DFT results

formula  space group  system  measured  method  remark  result
monoclinic V6C3N2  C2/m  -  -  DFT-PBEsol  -  minimum optical phonon frequency ω_min at the Γ point (imaginary modes negative) 211.4 cm^-1; total EPC strength λ 0.508; mean free path le of conduction electrons at 300 K 3.660 nm
4H-SiC  P63mc  shear strain of +4.5% between the [0001] and [1-100] directions  -  DFT (LDA)  -  total energy per atom referenced to zero strain 10.38 meV per atom; shear component of the stress tensor 7.216 GPa
CuGa3As2Te2  P-4m2  +1% biaxial strain in the (110) plane  -  DFT (r2SCAN)  without LO-TO splitting  ω_max(Γ) 256 cm^-1
trigonal WSiGe  P3212  -  -  DFT (r2SCAN)  -  formation energy per atom 0.03 eV/atom
orthorhombic ZrGeO4  Cmmm  +1.5% (001) biaxial strain  -  WC  -  total energy per atom referenced to zero strain 5.471 meV per atom; mean in-plane normal stress in the tension-positive convention 5.375 GPa
Nb2GaP  R-3m  -  -  PET-MAD-S 1.6 (machine-learned potential)  -  volume per atom 17.0 A^3/atom
orthorhombic Pt2PdSrO6  Cmmm  +1.5% (100) biaxial strain  -  SevenNet-0 (machine-learned potential)  -  minimum optical phonon frequency ω_min at the Γ point (imaginary modes negative) 80.31 cm^-1
monoclinic AlB3N4  Cm  +1.6% strain along [100], no Poisson relaxation  -  vdW-DF-C09  -  total energy per atom referenced to zero strain 1.346 meV per atom; uniaxial stress (tension positive) 3.111 GPa
tetragonal Ru2HfB2  I4/mmm  -  -  r2SCAN+SOC  -  electronic density of states near the Fermi level (within about 0.2 eV) 0.581 states/eV per atom
A15 AuTa3  -  +1% strain along [001], no Poisson relaxation  -  DFT (LDA)  -  electronic density of states near the Fermi level (within about 0.2 eV) 1.431 states/eV per atom
orthorhombic Lu4PbBaO8  Amm2  -  -  TASK  -  conduction-band effective mass 0.73 mₑ
trigonal SnNaAs  P3m1  -  -  DFT (r2SCAN)  -  conduction-band effective mass 0.24 mₑ
tetragonal Ni2MgB2  I4/mmm  -  -  DFT (r2SCAN)  -  volume per atom 9.8 A^3/atom
rhombohedral KAsF6  R-3  +3% uniaxial deformation along [0001]  -  HSE06+BSE  -  lowest direct exciton binding energy 3.644 eV; photon energy of the first optically allowed exciton resonance 5.706 eV; index of refraction at 589 nm (excitons included) 1.471
rhombohedral InNi2La  R-3m  -  -  optB88-vdW  -  formation energy per atom -0.40 eV/atom
InSiTe3  R-3  -  -  HSE06+D3(BJ)  -  volume per atom 28.9 A^3/atom
trigonal ScNaTe2  P-3m1  -  -  DFT (r2SCAN)  -  volume per atom 29.1 A^3/atom
AlN  Fm-3m  at 10 GPa  AlN (wurtzite, P63mc) at ambient pressure: refractive index 2.15 (300 K, infrared)  HSE06+BSE  -  index of refraction at 589 nm (excitons included) 2.340
La2Cu3Si  Pmm2  -  -  SevenNet-l3i5 (machine-learned potential)  without LO-TO splitting  ω_max(Γ) 261 cm^-1
trigonal As3P  P-3m1  -  -  DFT (LDA)  doubtful: it relaxed to a cell whose proportions differ from the given one's by over 8%  formation energy per atom 0.09 eV/atom
triclinic CaB2ZrS3O3  P1  -  -  DFT-PBEsol  -  minimum optical phonon frequency ω_min at the Γ point (imaginary modes negative) 93.56 cm^-1; average ε∞ 5.478; n∞ (orientational average) 2.340
tetragonal CuAg3  P4/mmm  -  -  PET-OMAD-S (machine-learned potential)  without LO-TO splitting  ω_max(Γ) 202 cm^-1
rhombohedral Hg2Mg3SSe4  R3m  -  -  BEEF-vdW  doubtful: the gap is so narrow that the bands may be inverted  direction-averaged hole mass mh (harmonic mean) 0.137 mₑ
tetragonal RhMnTiHf  P4mm  -  -  DFT (r2SCAN)  -  electronic density of states near the Fermi level (within about 0.2 eV) 0.226 states/eV per atom; Fermi-surface average of vF 3.951 10⁵ m/s